[RPBE] FeB-type titanium monosilicide (Pnma, #62), (0 0 1) surface, 7.4 Å thick: workfunction = 3.96 eV
[r2SCAN+rVV10] α-tin monoxide (P4/nmm, #129), two-dimensional structure, number of layers: 3: VBM depth below vacuum = 4.41 eV [observed: SnO (P4/nmm): ionisation energy = 4.65 eV (film, p-type, measured in air, photoelectron spectroscopy in air)]